Simulation summary

CdHg4Se4Te [Imm2] by Stillinger-Weber (force field) (remark: without LO-TO splitting) => ω_max(Γ) 236 1/cm
HfTi4N5 [I4/m] by PET-OMat-S (machine-learned potential) (remark: without LO-TO splitting) => ω_max(Γ) 598 1/cm
Bi4PO4Cl [C2/m] by GGA-PBE (remark: without LO-TO splitting) => ω_max(Γ) 467 1/cm
BeSnAs2 [R3m] by GGA-PBE (remark: without LO-TO splitting) => ω_max(Γ) 455 1/cm
Cd2NF [R-3m] by AM05 (remark: without LO-TO splitting) => ω_max(Γ) 400 1/cm
Ni2CuAl3 [Cmmm] by MACE-MPA-0 (machine-learned potential) (remark: without LO-TO splitting) => ω_max(Γ) 328 1/cm
Ni2Al5 [C2/m] by PET-OMat-S (machine-learned potential) (remark: without LO-TO splitting) => ω_max(Γ) 377 1/cm
Zn2SeTe [P3m1] by DFT-LDA (remark: without LO-TO splitting) => ω_max(Γ) 224 1/cm
GeBi2I2 [R-3m] by DFT-LDA (remark: without LO-TO splitting) => ω_max(Γ) 152 1/cm
WGeSi [I4mm] by PET-OMAD-S (machine-learned potential) (remark: without LO-TO splitting) => ω_max(Γ) 357 1/cm
Zn5S2Se2Te [Imm2] by GGA-PBEsol (remark: without LO-TO splitting) => ω_max(Γ) 306 1/cm
LiNiO6I [P312] by GGA-PBE (remark: without LO-TO splitting) => ω_max(Γ) 660 1/cm
CoCu2 [P-3m1] by GGA-PBE (remark: without LO-TO splitting) => ω_max(Γ) 236 1/cm
W2MoSi6 [C222] by GGA-PBEsol (remark: without LO-TO splitting) => ω_max(Γ) 422 1/cm
AgCuAl [P3m1] by GGA-PBEsol (remark: without LO-TO splitting) => ω_max(Γ) 296 1/cm
Re2AlB2 [Cmmm] by PET-MAD-S 1.6 (machine-learned potential) (remark: without LO-TO splitting) => ω_max(Γ) 777 1/cm
Sb4S3Te3 [Cm] by MACE-MPA-0+D3(BJ) (machine-learned potential) (remark: without LO-TO splitting) => ω_max(Γ) 238 1/cm
Ge2BiSbTe5 [Cm] by PET-OMat-S (machine-learned potential) (remark: without LO-TO splitting) => ω_max(Γ) 166 1/cm
GaAlNP [P3m1] by GGA-PBEsol (remark: without LO-TO splitting) => ω_max(Γ) 663 1/cm
AgCdIn [Fmmm] by SevenNet-l3i5 (machine-learned potential) (remark: without LO-TO splitting) => ω_max(Γ) 145 1/cm
HfZrTiN3 [Imm2] by PET-OMat-S (machine-learned potential) (remark: without LO-TO splitting) => ω_max(Γ) 554 1/cm
MoSiC2 [R3m] by PET-OMat-S (machine-learned potential) (remark: without LO-TO splitting) => ω_max(Γ) 760 1/cm
IrPdGe [P4/nmm] by GGA-PBE (remark: without LO-TO splitting) => ω_max(Γ) 271 1/cm
Mn2Fe3 [Fmmm] by MEAM (force field) (remark: without LO-TO splitting) => ω_max(Γ) 263 1/cm